Calculated properties

## Ti2Fe2Ir2ZnSi (R-3m)
r2SCAN meta-GGA results
calculated density: 11.13 g/cm³
energy relative to the most stable decomposition products: 56 meV per atom
E_coh per atom: 5.48 eV/atom

## La3Ga3Al2SnO14 (P321)
Boltzmann equation in r²SCAN results
fraction of the phonon thermal conductivity carried by interband tunneling at room temperature (r2SCAN BTE): 46.00 %
κL,max/κL,min (r2SCAN, 300 K): 1.6
lattice thermal conductivity along the least conductive direction at room temperature (r2SCAN): 1.10 W m-1 K-1
mode-averaged phonon linewidth normalized by frequency at room temperature with the r2SCAN meta-GGA: 4.6 %
isotropic average of the lattice thermal conductivity tensor at room temperature (Boltzmann transport, r2SCAN meta-GGA): 1.33 W m-1 K-1

## tetragonal Mg7NiO8 (P4/nmm)
r²SCAN+U results
net magnetization: 0.00 μB/atom

## orthorhombic arsenic pentaselenide (Ama2)
r²SCAN+rVV10 results
shear modulus μ: 7 GPa
Young's modulus: 18 GPa

## La2Cu2O5 (P42/m)
r²SCAN+U results
maximum local magnetic moment: 0.60 μ_B
saturation magnetization: 0.00 T
ferromagnetic stabilization energy relative to the lowest competing magnetic order: -22 meV per magnetic atom

## Hf7Ti2O9 (P-62m)
r²SCAN+U results
V/N: 12.1 Å³ per atom

## YPtSb (F-43m), temperature: 300
derived from AMSET without the carriers' screening of phonons (r²SCAN's bands fitted to HSE06's, with spin-orbit coupling), and from the phonons' Boltzmann equation (r²SCAN) results
peak p-type ZT at 900 K with the lattice thermal conductivity scaled from 300 K: 1.83

## hexagonal Na3HTe (P6_3/mmc)
r2SCAN meta-GGA results
phononic thermal conductivity κph parallel to the crystallographic a axis at room temperature from the BTE at the r2SCAN level: 1.05 W m-1 K-1
r2SCAN lattice thermal conductivity κL in the b direction at room temperature from the phonon Boltzmann equation: 1.05 W m-1 K-1
lattice thermal conductivity along the c axis at room temperature (BTE, r2SCAN): 1.66 W m-1 K-1
Λ50 at room temperature (phonon BTE, r2SCAN): 4.3 nm
mean κ_lat at room temperature with no phonon–isotope scattering (r2SCAN phonon BTE): 1.26 W m-1 K-1
four-phonon scattering fraction for heat-carrying modes at room temperature from the Boltzmann transport equation with r2SCAN: 14.0 %

## tetragonal Cs8Sb (I4/m)
r2SCAN meta-GGA results
V/N: 100.5 Å³ per atom

## monoclinic (NO)2(B2F7)(BF4) (C2)
r²SCAN+rVV10 results
V/N: 13.0 Å³ per atom

## triclinic Sc7Ti4N12(2-21) surface (P-1)
GGA-PBEsol results
surface energy σ: 1.31 J m-2

## rhombohedral Zr10Ni10Cu3Sn4Bi9 (R3)
HSE06 hybrid DFT results
calculated minimum direct band gap: 0.64 eV